First-principles data

HSE06 on r2SCAN geometries run on amorphous In-Ga-Zn-O (In:Ga:Zn = 2:2:1), O atom (bonded to 3 In and 1 Ga; 3.06 Å from the defect) at interstitial H (charge -1; as a hydroxyl; nearest metals Ga at 2.4 Å, In at 2.4 Å, Zn at 2.5 Å, Zn at 2.7 Å and In at 3.1 Å) (remark: such values missed their lab check; a learned potential made the glass; metals trap two of the electrons, and in HSE06 such forms are almost never as stable as charge +1; includes a lasting rearrangement of the glass) finished: ¹⁷O C_Q = 1.22 MHz
HSE06 on r2SCAN geometries run on a-In-Ga-O (cation ratio In:Ga = 3:1), O atom (bonded to 3 In; 3.60 Å from the defect) at an O vacancy (charge +2; the missing O was bonded to 4 In; nearest metals In at 2.3 Å, In at 2.3 Å, In at 2.5 Å, In at 3.0 Å and In at 3.2 Å) (remark: such values missed their lab check; a learned potential made the glass; includes a lasting rearrangement of the glass) finished: ¹⁷O C_Q = 4.89 MHz
r2SCAN run on amorphous In-Ga oxide (In:Ga = 1:1), O atom (bonded to 1 In and 2 Ga; 3.42 Å from the defect) at an O vacancy (charge +2; the missing O was bonded to 3 In and 1 Ga; nearest metals Ga at 2.0 Å, In at 2.3 Å, In at 2.5 Å, In at 2.7 Å and In at 3.3 Å) (remark: such values missed their lab check; a learned potential made the glass) finished: ¹⁷O C_Q = 5.35 MHz, EFG asymmetry parameter η = 0.77
LAK on r2SCAN geometries run on In2O3 (amorphous), O atom (bonded to 4 In; 2.75 Å from the defect) at an O vacancy (charge 0; the missing O was bonded to 4 In; nearest metals In at 1.8 Å, In at 2.2 Å, In at 2.9 Å, In at 3.0 Å and In at 3.1 Å) (remark: such values missed their lab check; a learned potential made the glass; it may ionize in a larger cell; includes a lasting rearrangement of the glass) finished: ¹⁷O C_Q = -1.68 MHz
r2SCAN run on InGaZnO4 (amorphous, low density, 5.53 g/cm³), O atom (bonded to 1 Ga and 2 Zn at 1.83 to 1.88 Å), pristine structure from quench run 4 (remark: such values missed their lab check; a learned potential made the glass) finished: ¹⁷O C_Q = 3.78 MHz, EFG asymmetry parameter η = 0.37
LAK on r2SCAN geometries run on amorphous In-Ga-Zn-O (In:Ga:Zn = 3:1:2), O atom (bonded to 3 In and 1 Ga; 3.26 Å from the defect) at an O vacancy (charge +2; the missing O was bonded to 1 In, 1 Ga and 2 Zn; nearest metals Zn at 2.3 Å, In at 2.7 Å, Zn at 2.7 Å, Ga at 2.9 Å and Ga at 3.3 Å) (remark: such values missed their lab check; a learned potential made the glass) finished: ¹⁷O C_Q = 3.25 MHz
LAK on r2SCAN geometries run on a-Ga-Zn-O (cation ratio Ga:Zn = 1:1), O atom (bonded to 1 Ga and 3 Zn; 3.24 Å from the defect) at an O vacancy (charge 0; the missing O was bonded to 2 Ga and 1 Zn; nearest metals Ga at 1.4 Å, Zn at 1.8 Å, Ga at 2.1 Å, Ga at 3.3 Å and Zn at 3.3 Å) (remark: such values missed their lab check; a learned potential made the glass) finished: ¹⁷O C_Q = -3.29 MHz
r2SCAN run on amorphous In-Ga-Zn-O (In:Ga:Zn = 4:2:3), O atom (bonded to 1 In, 1 Ga and 1 Zn at 1.81 to 2.10 Å), pristine structure from quench run 1 (remark: such values missed their lab check; a learned potential made the glass) finished: ¹⁷O C_Q = 6.65 MHz, EFG asymmetry parameter η = 0.29
LAK on r2SCAN geometries run on amorphous Ga-Zn oxide (Ga:Zn = 5:1), O atom (bonded to 3 Ga; 3.94 Å from the defect) at interstitial H (charge +1; as a hydroxyl; nearest metals Ga at 2.5 Å, Ga at 2.5 Å, Zn at 2.6 Å, Zn at 2.9 Å and Ga at 3.1 Å) (remark: such values missed their lab check; a learned potential made the glass) finished: ¹⁷O C_Q = 5.63 MHz
LAK on r2SCAN geometries run on amorphous In-Ga-Zn-O (In:Ga:Zn = 4:1:1), O atom (bonded to 2 In and 1 Ga; 3.84 Å from the defect) at an O vacancy holding one H (charge -1; as H on metal; the missing O was bonded to 2 In, 1 Ga and 1 Zn; nearest metals Zn at 1.8 Å, In at 1.8 Å, Zn at 2.5 Å, In at 2.7 Å and In at 3.5 Å) (remark: such values missed their lab check; a learned potential made the glass; it may ionize in a larger cell; metals trap two of the electrons, and in HSE06 such forms are almost never as stable as charge +1) finished: ¹⁷O C_Q = 4.67 MHz
r2SCAN run on amorphous In-Ga-Zn-O (In:Ga:Zn = 1:1:2), O atom (bonded to 1 In, 1 Ga and 2 Zn at 1.87 to 2.60 Å), pristine structure from quench run 2 (remark: such values missed their lab check; a learned potential made the glass) finished: ¹⁷O C_Q = 2.50 MHz, EFG asymmetry parameter η = 0.78
HSE06 on r2SCAN geometries run on amorphous In-Ga-Zn-O (In:Ga:Zn = 1:1:4), O atom (bonded to 2 Ga and 1 Zn at 1.85 to 2.01 Å), pristine structure from quench run 1 (remark: such values missed their lab check; a learned potential made the glass) finished: ¹⁷O C_Q = 4.37 MHz
r2SCAN run on amorphous In-Ga-Zn-O (In:Ga:Zn = 5:1:6), O atom (bonded to 1 In and 3 Zn at 1.91 to 2.19 Å), pristine structure from quench run 1 (remark: such values missed their lab check; a learned potential made the glass) finished: ¹⁷O C_Q = 1.40 MHz, EFG asymmetry parameter η = 0.29
r2SCAN run on a-In-Zn-O (cation ratio In:Zn = 1:3), O atom (bonded to 1 In and 3 Zn; to 1 In and 2 Zn without the defect; 2.68 Å from the defect) at interstitial H (charge -1; as H on metal; nearest metals Zn at 1.7 Å, In at 1.9 Å, Zn at 2.6 Å, Zn at 2.8 Å and Zn at 3.2 Å) (remark: such values missed their lab check; a learned potential made the glass; usually not the lowest form at this charge) finished: ¹⁷O C_Q = -1.91 MHz, EFG asymmetry parameter η = 0.89
r2SCAN run on amorphous In-Ga-Zn-O (In:Ga:Zn = 1:2:1), O atom (bonded to 1 In and 2 Ga; 2.84 Å from the defect) at an O vacancy holding one H (charge -1; as H on metal; the missing O was bonded to 1 In, 2 Ga and 1 Zn; nearest metals Ga at 1.8 Å, In at 2.0 Å, In at 2.2 Å, Zn at 2.5 Å and In at 3.2 Å) (remark: such values missed their lab check; a learned potential made the glass; the structure isn't a minimum in HSE06; metals trap two of the electrons, and in HSE06 such forms are almost never as stable as charge +1) finished: ¹⁷O C_Q = 4.94 MHz, EFG asymmetry parameter η = 0.74
r2SCAN run on amorphous In-Ga oxide (In:Ga = 2:1), O atom (bonded to 3 In and 1 Ga; to 3 In without the defect; 2.58 Å from the defect) at interstitial H (charge -1; as H on metal; nearest metals In at 1.8 Å, In at 2.2 Å, Ga at 2.3 Å, In at 2.6 Å and Ga at 3.5 Å) (remark: such values missed their lab check; a learned potential made the glass; usually not the lowest form at this charge) finished: ¹⁷O C_Q = 3.00 MHz, EFG asymmetry parameter η = 0.31
HSE06 on r2SCAN geometries run on amorphous In-Ga-Zn-O (In:Ga:Zn = 1:3:6), O atom (bonded to 1 Ga and 3 Zn; 2.46 Å from the defect) at an O vacancy (charge 0; the missing O was bonded to 1 Ga and 2 Zn; nearest metals Ga at 1.5 Å, Zn at 1.6 Å, Zn at 2.6 Å, Ga at 2.9 Å and Zn at 3.7 Å) (remark: such values missed their lab check; a learned potential made the glass; includes a lasting rearrangement of the glass) finished: ¹⁷O C_Q = 1.22 MHz
r2SCAN run on a-In-Zn-O (cation ratio In:Zn = 5:1), O atom (bonded to 3 In at 2.07 to 2.14 Å), pristine structure from quench run 2 (remark: such values missed their lab check; a learned potential made the glass) finished: ¹⁷O C_Q = 4.20 MHz, EFG asymmetry parameter η = 0.72
LAK on r2SCAN geometries run on amorphous In-Ga-Zn oxide (In:Ga:Zn = 2:1:2), O atom (of a hydroxyl; neighbours In at 2.12 Å (which has 6 O), In at 2.20 Å (5 O), Zn at 2.27 Å (5 O); H at 0.987 Å; 0.99 Å from the defect) at interstitial H (charge -1; as a hydroxyl; nearest metals Zn at 2.6 Å, In at 2.7 Å, In at 2.7 Å, In at 2.8 Å and Zn at 3.0 Å) (remark: such values missed their lab check; a learned potential made the glass; metals trap two of the electrons, and in HSE06 such forms are almost never as stable as charge +1; includes a lasting rearrangement of the glass) finished: ¹⁷O C_Q = -5.64 MHz, EFG asymmetry parameter η = 0.60
LAK on r2SCAN geometries run on amorphous In-Ga-Zn-O (In:Ga:Zn = 2:1:1), O atom (bonded to 2 In and 2 Ga; 2.49 Å from the defect) at an O vacancy holding one H (charge -1; as H on metal; the missing O was bonded to 2 Ga and 1 Zn; nearest metals Ga at 1.7 Å, Ga at 1.9 Å, Zn at 2.4 Å, Ga at 2.6 Å and Ga at 3.7 Å) (remark: such values missed their lab check; a learned potential made the glass; the structure isn't a minimum in HSE06; metals trap two of the electrons, and in HSE06 such forms are almost never as stable as charge +1) finished: ¹⁷O C_Q = 1.83 MHz
r2SCAN run on amorphous In-Ga-Zn-O (In:Ga:Zn = 2:1:3), O atom (bonded to 2 In and 1 Zn; to 2 In and 2 Zn without the defect; 2.38 Å from the defect) at an O vacancy holding one H (charge +1; as H on metal; the missing O was bonded to 1 In, 2 Ga and 1 Zn; nearest metals Ga at 1.8 Å, Zn at 2.0 Å, Ga at 2.3 Å, In at 2.6 Å and In at 3.3 Å) (remark: such values missed their lab check; a learned potential made the glass) finished: ¹⁷O C_Q = 3.51 MHz, EFG asymmetry parameter η = 0.08
LAK on r2SCAN geometries run on amorphous In-Ga-Zn oxide (In:Ga:Zn = 5:1:3), O atom (bonded to 3 In at 2.04 to 2.14 Å), defect-free, quenched sample 4 (remark: such values missed their lab check; a learned potential made the glass; the sign means little, as η is near 1) finished: ¹⁷O C_Q = 3.89 MHz
HSE06 on r2SCAN geometries run on amorphous In-Ga oxide (In:Ga = 1:2), O atom (of a hydroxyl; neighbours In at 2.13 Å (which has 6 O), In at 2.19 Å (5 O), In at 2.30 Å (6 O); H at 1.000 Å; 1.0 Å from the defect) at interstitial H (charge +1; as a hydroxyl; nearest metals Ga at 2.5 Å, In at 2.6 Å, In at 2.6 Å, In at 2.9 Å and In at 2.9 Å) (remark: such values missed their lab check; a learned potential made the glass; includes a lasting rearrangement of the glass) finished: ¹⁷O C_Q = -4.62 MHz, EFG asymmetry parameter η = 0.87
r2SCAN run on a-In-Zn-O (cation ratio In:Zn = 1:1), O atom (of a hydroxyl; neighbours In at 2.20 Å (which has 4 O), In at 2.24 Å (6 O), In at 2.27 Å (5 O); H at 1.007 Å; 1.01 Å from the defect) at interstitial H (charge -1; as a hydroxyl; nearest metals Zn at 2.3 Å, In at 2.5 Å, In at 2.6 Å, In at 2.8 Å and In at 2.8 Å) (remark: such values missed their lab check; a learned potential made the glass; metals trap two of the electrons, and in HSE06 such forms are almost never as stable as charge +1; includes a lasting rearrangement of the glass) finished: ¹⁷O C_Q = -4.05 MHz, EFG asymmetry parameter η = 0.52
r2SCAN run on Ga2O3 (amorphous), O atom (bonded to 3 Ga at 1.88 to 1.91 Å), pristine structure from quench run 2 (remark: such values missed their lab check; a learned potential made the glass) finished: ¹⁷O C_Q = 4.91 MHz, EFG asymmetry parameter η = 0.63
r2SCAN with semicore states run on amorphous In-Ga-Zn-O (In:Ga:Zn = 3:1:1), O atom (bonded to 2 In and 1 Zn at 1.91 to 2.11 Å), pristine structure from quench run 4 (remark: such values missed their lab check; a learned potential made the glass) finished: ¹⁷O C_Q = 4.16 MHz
HSE06 on r2SCAN geometries run on amorphous In-Ga-Zn oxide (In:Ga:Zn = 3:2:1), O atom (bonded to 3 In and 1 Ga; 3.84 Å from the defect) at interstitial H (charge +1; as a hydroxyl; nearest metals Ga at 2.4 Å, In at 2.6 Å, In at 2.9 Å, In at 2.9 Å and In at 3.1 Å) (remark: such values missed their lab check; a learned potential made the glass; includes a lasting rearrangement of the glass) finished: ¹⁷O C_Q = 3.64 MHz
r2SCAN run on a-In-Zn-O (cation ratio In:Zn = 1:2), O atom (bonded to 2 In and 2 Zn; 3.84 Å from the defect) at interstitial H (charge +1; as a hydroxyl; nearest metals Zn at 2.3 Å, Zn at 2.4 Å, In at 2.4 Å, Zn at 2.4 Å and In at 2.8 Å) (remark: such values missed their lab check; a learned potential made the glass) finished: ¹⁷O C_Q = 1.29 MHz, EFG asymmetry parameter η = 0.58